Computed values

| crystal | space group | functional | remark | result |
|---|---|---|---|---|
| V3Mg4O7 | C2/m, No. 12 | r²SCAN+U | - | maximum local moment m_max 2.20 μB; Js 0.00 T; energy of the lowest non-ferromagnetic order relative to the ferromagnetic state -235 meV per magnetic atom |
| VSc2N3 | C2/m, No. 12 | DFT (r2SCAN) | - | maximum local moment m_max 1.26 μB; Js 0.00 T; unsigned degree of spin polarisation at EF 0.00 %; energy of the lowest non-ferromagnetic order relative to the ferromagnetic state -73 meV per magnetic atom |
| Fe5ZrGe | P4/nmm, No. 129 | DFT (r2SCAN) | the magnetic order is undecided | maximum local moment m_max 2.86 μB; Js 1.58 T; unsigned degree of spin polarisation at EF 36 %; energy of the lowest non-ferromagnetic order relative to the ferromagnetic state 0.0 meV per magnetic atom |
| BaAlO2(O2) | P1 | DFT (r2SCAN) | the magnetic order is undecided | maximum local moment m_max 0.37 μB; Js 0.06 T |